transition structure for formation of CrO2(CH3)Cl and Al(CH3)2Cl via gas-phase ligand exchange of CrO2Cl2 with Al(CH3)3, singlet PES; ωB97X-D3(BJ); Al···Cl separation in the nascent bond: 3.70 Å; Mayer bond order of the developing aluminum–chlorine bond: 0.00
MoHCl3···Al(CH3)2Cl product complex formed by gas-phase ligand exchange between MoCl4 and AlH(CH3)2, S = 1; ωB97X-D3(BJ); aluminum–chlorine distance for the bond that the reaction forms: 2.25 Å; Mayer bond order of the new Al–Cl bond made by the reaction: 0.67
transition structure for formation of SiH3Cl and AlH2Cl via gas-phase ligand exchange of SiH2Cl2 with AlH3, singlet PES; ωB97X-D3(BJ); Al···Cl separation in the nascent bond: 2.23 Å; Mayer bond order of the developing aluminum–chlorine bond: 0.71
reaction AlCl3(g) + SiH2Cl2(g) → Al(SiHCl2)Cl2(g) + HCl(g); ωB97X-D3(BJ); bond length r(Al–Cl) (reactant 1, reacting bond): 2.07 Å; Mayer bond order of the first reactant's reacting aluminum–chlorine bond: 1.27; Hirshfeld charge of Al in the first reactant: 0.54 e; d(H–Si) of the reacting bond in the second reactant: 1.47 Å; MBO(H–Si) for the reacting bond in the second reactant: 0.94
reactant complex of the gas-phase ligand exchange AlCl3 + Al(N(CH3)2)3 → Al(N(CH3)2)Cl2 + Al(N(CH3)2)2Cl, singlet spin state; ωB97X-D3(BJ); aluminum–chlorine distance for the bond that the reaction forms: 2.66 Å; Mayer bond order of the new Al–Cl bond made by the reaction: 0.28
transition structure for formation of MoH(O)2Cl and Al(CH3)2Cl via gas-phase ligand exchange of MoO2Cl2 with AlH(CH3)2, singlet PES; ωB97X-D3(BJ); Al···Cl separation in the nascent bond: 3.75 Å; Mayer bond order of the developing aluminum–chlorine bond: 0.00
SiHCl2CH2CH3···Al(C2H5)2Cl product complex formed by gas-phase ligand exchange between SiHCl3 and Al(C2H5)3, singlet spin state; ωB97X-D3(BJ); aluminum–chlorine distance for the bond that the reaction forms: 2.15 Å; Mayer bond order of the new Al–Cl bond made by the reaction: 0.99
reactant adduct in the vapor-phase protolysis step Al(CH3)2Cl + H2O2 → Al(CH3)2(OOH) + HCl, singlet spin state; ωB97X-D3(BJ); scissile Al–Cl bond distance: 2.18 Å; Mayer bond index of the Al-Cl bond that the reaction cleaves: 0.95; scissile H–O bond distance: 0.99 Å; Mayer bond index of the H-O bond that the reaction cleaves: 0.91; aluminum–oxygen distance for the bond that the reaction forms: 2.02 Å; Mayer bond order of the new Al–O bond made by the reaction: 0.49
gaseous AlCl2(NHMe)⁺, doublet, cation of: dichloro(methylamido)aluminium; ωB97X-D3(BJ); center–ligand internuclear distance R(Al–Cl): 2.032 Å; interatomic distance d(Al-N): 1.924 Å; ∠Cl–Al–Cl: 138 deg; bond angle ∠(Cl–Al–N): 111 deg
the gas-phase insertion Al(CH3)2Cl + SiCl2 → Al(SiCl3)(CH3)2; ωB97X-D3(BJ); d(Al–Cl) of the broken bond in the product: 3.76 Å; residual Al···Cl Mayer bond order in the product after cleavage of that bond: 0.04; Al-Si distance in the product (new bond): 2.44 Å; MBO(Al–Si) for the new bond in the product: 0.79; Si-Cl distance in the product (new bond): 2.06 Å; MBO(Si–Cl) for the new bond in the product: 1.15
intermediate in the gas-phase exchange of ligands between BCl3 and AlH3 to give BHCl2 and AlH2Cl, singlet, both breaking and forming bonds present; ωB97X-D3(BJ); aluminum–chlorine distance for the bond that the reaction forms: 2.23 Å; Mayer bond order of the new Al–Cl bond made by the reaction: 0.74
gaseous AlCl2(OH)⁺, doublet, cation of: dichloro(hydroxo)aluminium; ωB97X-D3(BJ); center–ligand internuclear distance R(Al–Cl): 2.121 Å; interatomic distance d(Al-O): 1.613 Å; ∠Cl–Al–Cl: 80 deg; smallest Cl–Al–O bond angle: 136 deg; θ_max(Cl–Al–O): 145 deg
transition structure for formation of Ti(C2H5)Cl3 and Al(C2H5)2Cl via gas-phase ligand exchange of TiCl4 with Al(C2H5)3, S = 0 pathway, step 1 of 2; ωB97X-D3(BJ); aluminum–chlorine distance for the bond that the reaction forms: 2.54 Å; Mayer bond order of the new Al–Cl bond made by the reaction: 0.26
intermediate in the gas-phase exchange of ligands between Al(CH3)2Cl and AlH3 to give AlH(CH3)2 and AlH2Cl, singlet, both breaking and forming bonds present; ωB97X-D3(BJ); scissile Al–Cl bond distance: 2.31 Å; Mayer bond index of the Al-Cl bond that the reaction cleaves: 0.59; scissile Al–H bond distance: 1.70 Å; Mayer bond index of the Al-H bond that the reaction cleaves: 0.49; aluminum–hydrogen distance for the bond that the reaction forms: 1.74 Å; Mayer bond order of the new Al–H bond made by the reaction: 0.44
gaseous AlCl(NH3)⁺, doublet, cation of: amminechloroaluminium; ωB97X-D3(BJ); interatomic distance d(Al-Cl): 2.054 Å; interatomic distance d(Al-N): 2.008 Å; bond angle ∠(Cl–Al–N): 105 deg
an intermediate of the gas-phase ligand exchange CoCl2 + Al(CH3)3 → Co(CH3)Cl + Al(CH3)2Cl, quartet, with both the old and the new bonds; ωB97X-D3(BJ); aluminum–chlorine distance for the bond that the reaction forms: 2.27 Å; Mayer bond order of the new Al–Cl bond made by the reaction: 0.68
BHCl2···Al(CH3)2Cl product complex formed by gas-phase ligand exchange between BCl3 and AlH(CH3)2, singlet spin state; ωB97X-D3(BJ); aluminum–chlorine distance for the bond that the reaction forms: 2.31 Å; Mayer bond order of the new Al–Cl bond made by the reaction: 0.59
product complex of the gas-phase ligand exchange SiH2Cl2 + Al(N(CH3)2)3 → SiH2ClN(CH3)2 + Al(N(CH3)2)2Cl, singlet spin state; ωB97X-D3(BJ); aluminum–chlorine distance for the bond that the reaction forms: 2.13 Å; Mayer bond order of the new Al–Cl bond made by the reaction: 1.16
intermediate in the gas-phase exchange of ligands between ScCl3 and AlI3 to give ScCl2I and AlClI2, singlet, both breaking and forming bonds present; ωB97X-D3(BJ); aluminum–chlorine distance for the bond that the reaction forms: 2.26 Å; Mayer bond order of the new Al–Cl bond made by the reaction: 0.68
gaseous AlCl(PH3), name: chloro(phosphine)aluminium; ωB97X-D3(BJ); interatomic distance d(Al-Cl): 2.179 Å; interatomic distance d(Al-P): 3.103 Å; bond angle ∠(Cl–Al–P): 76 deg
intermediate in the gas-phase exchange of ligands between BCl3 and AlH(CH3)2 to give BHCl2 and Al(CH3)2Cl, singlet, both breaking and forming bonds present; ωB97X-D3(BJ); aluminum–chlorine distance for the bond that the reaction forms: 2.25 Å; Mayer bond order of the new Al–Cl bond made by the reaction: 0.68
prereactive complex in the gas-phase abstraction reaction of AlCl3 with CH3 forming AlCl2 and CH3Cl, S = 1/2; ωB97X-D3(BJ); scissile Al–Cl bond distance: 2.09 Å; Mayer bond index of the Al-Cl bond that the reaction cleaves: 1.20; carbon–chlorine distance for the bond that the reaction forms: 3.34 Å; Mayer bond order of the new C–Cl bond made by the reaction: 0.00
product complex of the gas-phase ligand exchange ScCl3 + Al(N(CH3)2)3 → Sc(N(CH3)2)Cl2 + Al(N(CH3)2)2Cl, singlet spin state; ωB97X-D3(BJ); aluminum–chlorine distance for the bond that the reaction forms: 2.13 Å; Mayer bond order of the new Al–Cl bond made by the reaction: 1.16
gaseous AlClBr⁻, singlet, anion of: bromochloroaluminium; ωB97X-D3(BJ); interatomic distance d(Al-Cl): 2.262 Å; interatomic distance d(Al-Br): 2.463 Å; bond angle ∠(Br–Al–Cl): 98 deg